{"formula": "CH₃OH on acac-precovered Ir(211) (1.6 acac/nm²)", "case": "1.82 nm² cell, acac: acetylacetonate", "xc": "RPBE//rev-vdW-DF2", "remark": "the same calculation in rev-vdW-DF2 missed its lab check on clean surfaces; the layer has a lower arrangement that the search missed; the search may have missed a lower arrangement of the layer", "adsorption energy E_ads (negative = bound) [eV]": -0.24}
{"formula": "NO on Al/Cu-terminated θ-CuAl₂(101)", "xc": "rev-vdW-DF2", "remark": "this method missed its lab check", "adsorption energy E_ads (negative = bound) [eV]": -3.11, "energy of formation from NH₃(g), H₂O(g) and H₂(g) [eV]": 1.10}
{"formula": "CH₂CNCCH on the mixed cobalt/silicon-terminated CoSi₂ (110) surface", "xc": "r2SCAN+rVV10//rev-vdW-DF2", "remark": "the same calculation in rev-vdW-DF2 missed its lab check", "adsorption energy E_ads (negative = bound) [eV]": -4.66, "energy of formation from CH₄(g), NH₃(g) and H₂(g) [eV]": 5.70}
{"formula": "SiH2Cl2 adsorbed on Si-terminated TaSi2(10-12) precovered with 7.9 Br per nm²", "case": "1.53 nm² cell", "xc": "optB88-vdW//rev-vdW-DF2", "remark": "the same calculation in rev-vdW-DF2 missed its lab check on clean surfaces; the surface itself rearranges; an adsorbed state may be short-lived; it may split as it lands; the layer has a lower arrangement that the search missed; may include a further rebuilding of the surface", "adsorption energy E_ads (negative = bound) [eV]": -0.43}
{"formula": "MoO₂Br₂ on Si-terminated Mo₅Si₃(110)", "xc": "RPBE//rev-vdW-DF2", "remark": "the same calculation in rev-vdW-DF2 missed its lab check", "adsorption energy E_ads (negative = bound) [eV]": -0.96, "formation energy referenced to solid Mo and gas-phase HBr, H₂O and H₂ [eV]": -1.83}
{"formula": "W(CO)₆ on the clean rutile SnO₂(110) surface", "case": "coverage 0.78 per nm², intact", "xc": "HSE06-D3//r2SCAN+rVV10", "remark": "not checked against measurements; depends on the slab's thickness", "adsorption energy (negative if bound) [eV]": -1.19}
{"formula": "O3 adsorbed on Cu(100), with half a layer of Cl in fourfold hollows (c(2×2))", "case": "coverage 0.99 per nm², intact", "xc": "rev-vdW-DF2", "remark": "not checked against measurements; at best metastable, as a reacted form is lower in r2SCAN+rVV10; a bond of the surface opens", "adsorption energy (negative if bound) [eV]": -0.54}
{"formula": "hydroxylated α-Al₂O₃(11̄02) with 4.1 terminal OH and 4.1 bridging OH per nm², with BCl₃ adsorbed", "case": "coverage 0.82 per nm², intact", "xc": "RPBE-D3//r2SCAN+rVV10", "remark": "not checked against measurements", "adsorption energy (negative if bound) [eV]": -1.52}
{"formula": "Rh(C2H4)2(acac) adsorbed on Rh(111) precovered with 10.2 Si per nm²", "case": "1.57 nm² cell, acac: acetylacetonate", "xc": "r2SCAN+rVV10//rev-vdW-DF2", "remark": "the same calculation in rev-vdW-DF2 missed its lab check on clean surfaces; the surface itself rearranges; a bond is so stretched that an adsorbate may be little more than its pieces; an adsorbed state may be short-lived; the slab's lower magnetic state isn't used", "adsorption energy E_ads (negative = bound) [eV]": -4.28}
{"formula": "EtSH adsorbed on α-cristobalite SiO2(101) with 4.9 Si-H per nm²", "case": "coverage 0.61 per nm², intact", "xc": "rev-vdW-DF2//r2SCAN+rVV10", "remark": "not checked against measurements", "adsorption energy (negative if bound) [eV]": -0.28}
{"formula": "SiCl4 adsorbed on Si-terminated tetragonal WSi2(112) precovered with 4.8 CH3 per nm²", "case": "1.24 nm² cell", "xc": "optB88-vdW//rev-vdW-DF2", "remark": "the same calculation in rev-vdW-DF2 missed its lab check on clean surfaces", "adsorption energy E_ads (negative = bound) [eV]": -0.36, "ΔΔE_ads vs. clean surface (positive = weaker binding) [eV]": 0.16}
{"formula": "Ti(CH3)2Cp2 adsorbed on Si-terminated C54-TiSi2(111) precovered with 5.5 I per nm²", "case": "1.82 nm² cell", "xc": "RPBE//rev-vdW-DF2", "remark": "the same calculation in rev-vdW-DF2 missed its lab check on clean surfaces; the surface itself rearranges", "adsorption energy E_ads (negative = bound) [eV]": 0.43, "ΔΔE_ads vs. clean surface (positive = weaker binding) [eV]": 0.06}
{"formula": "SiMe3(NHSiMe3) adsorbed on fluorinated bixbyite Y2O3(111), with 3.1 bridging F per nm²", "case": "coverage 0.52 per nm², intact", "xc": "RPBE-D3//r2SCAN+rVV10", "remark": "not checked against measurements", "adsorption energy (negative if bound) [eV]": -1.04}
{"formula": "CH₄ on the hydroxylated (001) facet of monoclinic-phase ZrO₂ bearing 7.5 bridging OH nm⁻²", "case": "coverage 0.93 per nm², intact", "xc": "RPBE-D3//r2SCAN+rVV10", "remark": "not checked against measurements", "adsorption energy (negative if bound) [eV]": -0.25}
{"formula": "atomic Br on Si-terminated tetragonal MoSi₂(112) with 6.5 Br per nm² preadsorbed", "case": "1.24 nm² cell", "xc": "RPBE//rev-vdW-DF2", "remark": "the same calculation in rev-vdW-DF2 missed its lab check on clean surfaces; the surface itself rearranges; the layer has a lower arrangement that the search missed", "adsorption energy E_ads (negative = bound) [eV]": -1.87, "ΔΔE_ads vs. clean surface (positive = weaker binding) [eV]": 1.02}
{"formula": "F₂ adsorption on fluorinated bixbyite In₂O₃(111), bridging F coverage 3.4 nm⁻²", "case": "coverage 0.56 per nm², intact", "xc": "rev-vdW-DF2//r2SCAN+rVV10", "remark": "not checked against measurements; at best metastable, as a reacted form is lower in r2SCAN+rVV10", "adsorption energy (negative if bound) [eV]": -0.48}